Calculations on Sc3Ru2Ni (P4/mmm, No. 123) with HSE06 yield a D(E) averaged from about 0.4 eV below to about 0.4 eV above EF of 0.371 states/eV per atom. Calculations on the Ba_Sr defect in Sr3FeN3 (P63/m, No. 176) (1 in 12) with r2SCAN yield a D(E) averaged from about 0.4 eV below to about 0.4 eV above EF of 0.205 states/eV per atom, a net magnetic moment of the simulation cell (spin only) of 0.012 μ_B and a maximum site-projected spin moment of 1.775 μ_B. With LDA, we obtain for the v_I⁰ defect (site 2 of 3) in CuI3 (P-1, No. 2) (32-atom cell) a D(E) averaged from about 0.4 eV below to about 0.4 eV above EF of 0.657 states/eV per atom. With MS-PBEl, we obtain for the v_Fe⁰ defect (site 4 of 4) in Fe15Ni (Pm-3m, No. 221) (32-atom cell) a D(E) averaged from about 0.4 eV below to about 0.4 eV above EF of 0.793 states/eV per atom, a degree of spin polarisation around EF of -30.87 % and a maximum site-projected spin moment of 2.792 μ_B. With BEEF-vdW, we obtain for Ti4Nb3Pd (Pmmm, No. 47) a D(E) averaged from about 0.4 eV below to about 0.4 eV above EF of 1.473 states/eV per atom. Calculations on the Sb_Cr defect in V2CrMn (P4/mmm, No. 123) (1 in 8) with SOGGA yield a D(E) averaged from about 0.4 eV below to about 0.4 eV above EF of 0.705 states/eV per atom. Calculations on the Bi_Mo defect in MoAl5 (P6322, No. 182) (1 in 8) with r2SCAN+SOC yield a D(E) averaged from about 0.4 eV below to about 0.4 eV above EF of 0.301 states/eV per atom. Calculations on SrHf3As4 (P63/mmc, No. 194) with r2SCAN yield a D(E) averaged from about 0.4 eV below to about 0.4 eV above EF of 0.330 states/eV per atom. Calculations on the C_i⁰ defect in Ca2PtPd3Al4 (P-4m2, No. 115) (30-atom cell) with PBEsol yield a D(E) averaged from about 0.4 eV below to about 0.4 eV above EF of 0.449 states/eV per atom. Calculations on the H_i⁰ defect in ZrNbAlC (P-6m2, No. 187) (32-atom cell) with PBEsol yield a D(E) averaged from about 0.4 eV below to about 0.4 eV above EF of 0.355 states/eV per atom. Calculations on the v_In⁰ defect (5-fold site) in Sr3In8Sn3 (C2/m, No. 12) (28-atom cell) with r2SCAN yield a D(E) averaged from about 0.4 eV below to about 0.4 eV above EF of 0.394 states/eV per atom. With r2SCAN+SOC, we obtain for the P_C defect (site 3 of 3) in Sn3Si4C3 (P1, No. 1) (1 in 9) a D(E) averaged from about 0.4 eV below to about 0.4 eV above EF of 0.183 states/eV per atom. Calculations on the Pd_Cu defect (4-fold site) in La2Cu3AuAs4 (C222, No. 21) (1 in 9) with PBEsol yield a D(E) averaged from about 0.4 eV below to about 0.4 eV above EF of 0.241 states/eV per atom. Calculations on Sc substituting for Ti (site 1 of 2) in Ti2TaNbC4 (P4mm) (1 in 8) with r2SCAN yield a D(E) averaged from about 0.4 eV below to about 0.4 eV above EF of 0.251 states/eV per atom. With r2SCAN, we obtain for La2Ag3InAl4 (P-4m2) a D(E) averaged from about 0.4 eV below to about 0.4 eV above EF of 0.427 states/eV per atom. Calculations on TaW3S6Se2 (Pmm2) with LDA yield a D(E) averaged from about 0.4 eV below to about 0.4 eV above EF of 0.231 states/eV per atom. With HSE06, we obtain for TaRuPtPd (Pmmm, No. 47) a D(E) averaged from about 0.4 eV below to about 0.4 eV above EF of 0.447 states/eV per atom. Calculations on the v_Ge⁰ defect in Y3ZnGa3Ge2 (P31m, No. 157) (27-atom cell) with HSE06 yield a D(E) averaged from about 0.4 eV below to about 0.4 eV above EF of 0.337 states/eV per atom. With HSE06, we obtain for Ti2MoWAg6Al6 (Fmmm) a D(E) averaged from about 0.4 eV below to about 0.4 eV above EF of 0.518 states/eV per atom. Calculations on the Lu_Sc defect in Heusler ScCu2Ga (1 in 8) with r2SCAN yield a D(E) averaged from about 0.4 eV below to about 0.4 eV above EF of 0.325 states/eV per atom. Calculations on the P_S defect in Ag2CuSbS4 (I-42m, No. 121) (1 in 16) with LDA yield a D(E) averaged from about 0.4 eV below to about 0.4 eV above EF of 0.279 states/eV per atom. With PBEsol, we obtain for B substituting for C (next to 3 Nb and 3 Ta) in VNb2TaC4 (R-3m) (1 in 16) (remark: doubtful: the cell isn't fully relaxed) a D(E) averaged from about 0.4 eV below to about 0.4 eV above EF of 0.409 states/eV per atom. Calculations on TaTiVSnS8 (P2/m) with r2SCAN yield a D(E) averaged from about 0.4 eV below to about 0.4 eV above EF of 0.235 states/eV per atom, a degree of spin polarisation around EF of 64.27 % and a maximum site-projected spin moment of 1.648 μ_B. With HSE12s, we obtain for the v_Ni⁰ defect in NiZnGa (P42/mmc, No. 131) (24-atom cell) a D(E) averaged from about 0.4 eV below to about 0.4 eV above EF of 0.260 states/eV per atom. With N12, we obtain for Ca3WN3 (P63/m, No. 176) a D(E) averaged from about 0.4 eV below to about 0.4 eV above EF of 0.474 states/eV per atom. Calculations on Nb substituting for Al in Ti3AlC (Pm-3m) (14.3% Nb) with PBEsol yield a D(E) averaged from about 0.4 eV below to about 0.4 eV above EF of 0.654 states/eV per atom. Calculations on the Sr_i⁰ defect in SrNi4SbAs2 (P4/mmm, No. 123) (32-atom cell) with PBEsol yield a D(E) averaged from about 0.4 eV below to about 0.4 eV above EF of 0.848 states/eV per atom. With PBEsol, we obtain for the W_Nb defect in A15 Nb3Au (1 in 24) a D(E) averaged from about 0.4 eV below to about 0.4 eV above EF of 1.154 states/eV per atom. With HSE06, we obtain for the P_C defect (site 5 of 5) in Si6C5Ge (Pm, No. 6) (20% P) a D(E) averaged from about 0.4 eV below to about 0.4 eV above EF of 0.110 states/eV per atom. Calculations on the Ag_Ni⁰ defect (site 3 of 3) in PtNi6AgAl8 (Cmmm, No. 65) (32-atom cell) with v2-sregTM yield a D(E) averaged from about 0.4 eV below to about 0.4 eV above EF of 0.349 states/eV per atom. Calculations on the Pt_Rh defect in TaRh2Zn (I4/mmm, No. 139) (1 in 16) with PBEsol yield a D(E) averaged from about 0.4 eV below to about 0.4 eV above EF of 0.340 states/eV per atom. With HSEsol, we obtain for the Be_Cu defect (4-fold site) in paramelaconite (Cu4O3) (12.5% Be) a D(E) averaged from about 0.4 eV below to about 0.4 eV above EF of 0.000 states/eV per atom, a net magnetic moment of the simulation cell (spin only) of 3 μ_B and a maximum site-projected spin moment of 0.716 μ_B.